Computed values

Calculations on ScCu2GaO4 [C2/m] with DFT (PBEsol) (remark: doubtful) yield a directionally averaged hole effective mass (harmonic mean) of 4.073 m_0.
With DFT (PBEsol), we obtain for Be3CdS2Se2 [R3m] (on the lattice of Be3ZnS2Se2) a directionally averaged hole effective mass (harmonic mean) of 0.498 m_0.
With rVV10, we obtain for hafnium titanate [R-3m, no. 166] a directionally averaged hole effective mass (harmonic mean) of 0.657 m_0.
Calculations on a sheet of CdCl2 with r2SCAN meta-GGA (remark: doubtful) yield a directionally averaged hole effective mass (harmonic mean) of 1.173 m_0.
With r2SCAN meta-GGA, we obtain for Al4AsSb3 [R3m, no. 160] a directionally averaged hole effective mass (harmonic mean) of 0.218 m_0.
Calculations on hafnia [Pca21, no. 29] (uniaxially strained by -2% along [100]) with DFT (PBEsol) yield a directionally averaged hole effective mass (harmonic mean) of 1.852 m_0, a strain energy per atom of 4.849 meV per atom and an axial stress under uniaxial loading (tensile positive) of -7.015 GPa.
Calculations on Be2InN2Cl [P-6m2, no. 187] (using the Be2YN2Cl cell parameters) with DFT (PBE) (remark: doubtful) yield a directionally averaged hole effective mass (harmonic mean) of 0.922 m_0.
With mBJ, we obtain for MgGeSSe [R3m] a directionally averaged hole effective mass (harmonic mean) of 0.735 m_0.
Calculations on AlB3As4 [P-43m] (-1.5% biaxial strain in the (001) plane) with DFT-LDA yield a directionally averaged hole effective mass (harmonic mean) of 0.229 m_0.
With DFT-LDA, we obtain for corundum-type gallium(III) oxide a directionally averaged hole effective mass (harmonic mean) of 1.339 m_0.
Calculations on YCl3 [P63/m] (at 3 GPa) with DFT (PBEsol) (remark: doubtful) yield a directionally averaged hole effective mass (harmonic mean) of 1.089 m_0.
Calculations on Ge4SSe3 [Pm, no. 6] (+3.6% biaxial strain parallel to (001), zero out-of-plane strain) with rSCAN yield a directionally averaged hole effective mass (harmonic mean) of 0.614 m_0.
With DFT (PBEsol), we obtain for Ga2Al3P2As3 [R3m, no. 160] (uniaxially strained by +3% along [1-100]) a directionally averaged hole effective mass (harmonic mean) of 0.207 m_0, a strain energy per atom of 6.857 meV per atom and an axial stress under uniaxial loading (tensile positive) of 3.427 GPa.
Calculations on RbKCa2F6 [Fm-3m, no. 225] (uniaxially strained by +3% along [001]) with DFT (PBE) (remark: doubtful) yield a directionally averaged hole effective mass (harmonic mean) of 3.884 m_0.
With rev-vdW-DF2, we obtain for tetragonal BaTiO3 [P4mm] (on the lattice of PbTiO3) (remark: doubtful) a directionally averaged hole effective mass (harmonic mean) of 1.206 m_0.
With DFT (PBE), we obtain for Hf2ZrTiS8 [P2/m] (-1% biaxial strain in the (001) plane) a directionally averaged hole effective mass (harmonic mean) of 0.561 m_0.